First-principles data

Within GGA-PBEsol, the point defect Sb_As (next to 4 In) in In5Ga2P5As2 (Imm2) (1 out of 4) is found to have a substitution energy of 0.59 eV.
The point defect Zr_V (next to 3 F and 3 O) in V4O3F5 (Imm2) (1 out of 12) was studied in GGA-PBEsol, where its substitution energy equals -1.82 eV.
Within r²SCAN, the point defect Cd_In (site 1 of 2) in Y9In3O2 (P-3m1) (1 out of 6) is found to have a substitution energy of 0.66 eV.
Within PET-OMat-S (machine-learned potential), Bi substituting for Zr in MgZr3N (Pm-3m) (1 in 24) is found to have a substitution energy of 2.77 eV.
Within HSE, the point defect Mo_Nb (next to 1 C and 4 N) in AlNbCN (P3m1) (1 out of 12) is found to have a substitution energy of 1.41 eV.
Within r²SCAN, the point defect Zr_In (site 2 of 2) in Zn3In2Se6 (R3) (1 out of 6) is found to have a substitution energy of -0.56 eV.
Within optB88-vdW, the point defect Co_Si in hexagonal pentaniobium trisilicide (1 out of 12) (remark: doubtful: it includes the strain energy of another functional's geometry) is found to have a substitution energy of 1.21 eV.
Within BEEF-vdW, the point defect Fe_Ni (next to 4 Ir and 8 Ni) in IrNi6Cu (P4/mmm) (1 out of 24) (remark: doubtful: it includes the strain energy of another functional's geometry) is found to have a substitution energy of -0.27 eV.
Within r²SCAN, the point defect Mg_Ti in orthorhombic barium metatitanate (1 out of 8) (remark: doubtful) is found to have a substitution energy of 6.30 eV.
The point defect Ga_In in CaZnIn (Pnma) (1 out of 8) was studied in r²SCAN, where its substitution energy equals 0.03 eV.
Within HSE, the point defect Sn_As in Sc4GeAsTe2 (P2/m) (1 out of 4) is found to have a substitution energy of 2.14 eV.
Within r2SCAN+D3(BJ)-ATM, the point defect As_Cu in chalcopyrite copper aluminium disulphide (1 out of 10) is found to have a substitution energy of 3.19 eV.
The point defect Co_Ag (site 1 of 2) in BeAg2SiSe4 (I-4) (1 out of 10) was studied in r²SCAN, where its substitution energy equals 1.13 eV.
Within optB88-vdW, the point defect S_N (site 5 of 6) in Zn3Al2Zr3N8 (Cm) (1 out of 16) (remark: doubtful: it includes the strain energy of another functional's geometry) is found to have a substitution energy of -0.49 eV.
Vanadium at the W position in calcium wolframate (CaWO4) (I4_1/amd) (1 out of 6) was studied in r²SCAN, where its substitution energy equals 1.78 eV.
Within PET-OMAD-S (machine-learned potential), the point defect Ge_In (next to 6 Cu and 6 In) in CuIn (C2/m) (1 out of 15) is found to have a substitution energy of 0.21 eV.
The point defect Ir_Mo in Mo2Ga2C (P6_3/mmc) (1 out of 16) was studied in r²SCAN (remark: doubtful), where its substitution energy equals 1.03 eV.
Within PET-OMAD-S (machine-learned potential), Cu substituting for Ag (next to 12 Ag) in NiAg7 (Fm-3m) (1 in 28) is found to have a substitution energy of 0.20 eV.
Within r2SCAN+SOC, La substituting for Sr (18-fold site) in Sr3Ag9In2 (C2/m) (1 in 6) (remark: doubtful: it includes the strain energy of another functional's geometry) is found to have a substitution energy of 0.04 eV.
Within GGA-PBEsol, the point defect Cu_Pd (next to 4 Ca and 8 Pd) in CaTaPd6 (P4/mmm) (1 out of 24) (remark: doubtful) is found to have a substitution energy of 0.65 eV.
The point defect Al_Sn in SnGe6Se3Te4 (Cm) (1 out of 4) was studied in optB88-vdW (remark: doubtful: it includes the strain energy of another functional's geometry), where its substitution energy equals 0.20 eV.
Within vdW-DF-cx, the point defect Pd_Ge in GST-124 (GeSb2Te4) (R3m) (1 out of 7) (remark: doubtful: it includes the strain energy of another functional's geometry) is found to have a substitution energy of 0.38 eV.
The point defect Hf_Y in La5Y3Sb8 (R-3m) (1 out of 6) was studied in HSE (remark: doubtful: it includes the strain energy of another functional's geometry), where its substitution energy equals 1.79 eV.
S substituting for O (site 1 of 4) in MgSiO3 (Imm2) (1 in 18) was studied in HSE (remark: doubtful: it includes the strain energy of another functional's geometry), where its substitution energy equals 5.62 eV.